Simulation summary

Calculations on the recoil ejection of NH2 from the surface of GaN(10-10):NH2,H (NH2 on each top Ga, H on each top N) (one run with NH2 recoiling as a unit at an initial 4.192 eV along the outward normal, bound to the surface by 1 N–Ga bond, its N starting 0.73 Å below the uppermost atom, 0.99 nm² supercell at 0 K) with r2SCAN molecular dynamics yield a normal kinetic energy of NH2 at 7.94 fs of 3.07 eV, a normal kinetic energy of NH2 at 16.9 fs of 1.78 eV, a normal kinetic energy of NH2 at 30.4 fs of 0.87 eV, a normal kinetic energy of NH2 at 48.4 fs of 0.51 eV, a normal kinetic energy of NH2 at 70.9 fs of 0.32 eV and a normal kinetic energy of NH2 at 97.9 fs of 0.24 eV.